First-principles data

At the r²SCAN+rVV10 with HSE06 band edges level, a Te-on-Cd antisite in BeCd3Te4 (space group I-42m, tetragonal) (2a site at (0, 0, 0)) shows a (-/2-) defect level above the top of the valence band of 1.38 eV and a (-/2-) defect level below the bottom of the conduction band of 0.69 eV.
According to DFT-HSE06, the C–C complex (C_Al–C_O) in corundum (aluminum oxide) (remark: a level of C_Al–C_O may be missing) has a (3+/0) defect level above the top of the valence band of 3.08 eV, a (3+/0) defect level below the bottom of the conduction band of 5.03 eV, a (0/-) defect level above the top of the valence band of 3.52 eV, a (0/-) defect level below the bottom of the conduction band of 4.59 eV, a (-/3-) defect level above the top of the valence band of 5.73 eV and a (-/3-) defect level below the bottom of the conduction band of 2.38 eV.